Simulation summary

Formula & Symmetry & System & Method & Result \\
\hline
tetragonal IrRuGe$_4$ & P4/mmm, no. 123 & - & DFT-r2SCAN & density of states within about 0.2 eV of the Fermi energy 0.662 states/eV per atom \\
monoclinic ordered In$_{0.5}$Al$_{1.5}$NP & Cm, no. 8 & - & DFT-PBEsol & density of states within about 0.2 eV of the Fermi energy 0.063 states/eV per atom; G$_H$ 45.46 GPa; polycrystalline Young's modulus (Hill) 119.0 GPa; VRH Poisson's ratio 0.309; empirically estimated Vickers hardness 6.865 GPa; longitudinal wave velocity of the polycrystalline aggregate 6.606 km s⁻¹ \\
CaPtN & P42/mmc & +1.5% biaxial strain in the (110) plane & DFT-HSE06 & density of states within about 0.2 eV of the Fermi energy 0.246 states/eV per atom; energy relative to the unstrained structure 2.446 meV/atom; mean in-plane stress (negative in compression) 1.624 GPa \\
cubic ordered Hf$_{0.5}$Zr$_{0.5}$Mo$_2$ & F$\bar{4}$3m, no. 216 & - & DFT-r2SCAN & density of states within about 0.2 eV of the Fermi energy 0.502 states/eV per atom \\
W3Fe5 & P4/mmm & - & DFT (LDA) & density of states within about 0.2 eV of the Fermi energy 1.034 states/eV per atom; spin polarisation of the electronic states near the Fermi level -6.16 %; largest local spin magnetic moment μ$_{spin}$ 1.732 μB \\
VPdS2 & R-3m & - & SOGGA & density of states within about 0.2 eV of the Fermi energy 0.327 states/eV per atom; Fermi-surface average of v$_F$ 4.468 10⁵ m/s \\
hexagonal HfTiSi & P$\bar{6}$2m, no. 189 & - & DFT-HSE06 & density of states within about 0.2 eV of the Fermi energy 0.354 states/eV per atom \\
cubic ordered Ba$_{0.5}$Sr$_{0.5}$NbO$_3$ & Fm$\bar{3}$m, no. 225 & at 7.5 GPa & AM05 & density of states within about 0.2 eV of the Fermi energy 0.223 states/eV per atom \\
IrRh2Pt & I-4m2 & - & DFT-r2SCAN & density of states within about 0.2 eV of the Fermi energy 1.255 states/eV per atom; Fermi-surface average of v$_F$ 4.326 10⁵ m/s; direction-averaged ω$_p$ 8.028 eV; unscreened plasma energy in the basal plane 8.292 eV; c-axis Drude plasma frequency 7.471 eV; orientation-averaged ρλ product 4.362 10⁻¹⁶ Ω m² \\
tetragonal Ta$_3$Mo$_2$ & I4/mmm, no. 139 & - & DFT-HSE06 & density of states within about 0.2 eV of the Fermi energy 0.792 states/eV per atom \\
hexagonal MoP & P$\bar{6}$m2, no. 187 & (11$\bar{2}$0)-plane biaxial strain: +1.5% & DFT (LDA) & density of states within about 0.2 eV of the Fermi energy 0.381 states/eV per atom; Fermi-surface average of v$_F$ 6.358 10⁵ m/s; energy relative to the unstrained structure 9.782 meV/atom; mean in-plane stress (negative in compression) 7.379 GPa \\
tetragonal ordered Hf$_{0.5}$Zr$_{0.5}$ZnCuAl & P$\bar{4}$m2, no. 115 & - & DFT-r2SCAN & density of states within about 0.2 eV of the Fermi energy 0.283 states/eV per atom \\
trigonal ordered In$_{0.25}$Ga$_{0.75}$P$_{0.25}$Sb$_{0.75}$ & P3m1, no. 156 & -3% [1$\bar{1}$00] uniaxial strain, lateral dimensions fixed & DFT-PBEsol & density of states within about 0.2 eV of the Fermi energy 0.098 states/eV per atom; energy relative to the unstrained structure 7.093 meV/atom; uniaxial stress (+ tensile, − compressive) -2.771 GPa \\
tetragonal CaY$_2$InS & P4/mmm, no. 123 & fixed CaLa$_2$InS cell & PBEsol+SOC & density of states within about 0.2 eV of the Fermi energy 0.537 states/eV per atom \\
tetragonal MgRh$_2$In & P4/mmm, no. 123 & - & rev-vdW-DF2 & density of states within about 0.2 eV of the Fermi energy 0.361 states/eV per atom; Fermi-surface average of v$_F$ 6.245 10⁵ m/s \\
FeNbVO6 & P1 & - & vdW-DF-C09 & density of states within about 0.2 eV of the Fermi energy 0.438 states/eV per atom; spin polarisation of the electronic states near the Fermi level -99.96 %; largest local spin magnetic moment μ$_{spin}$ 3.607 μB \\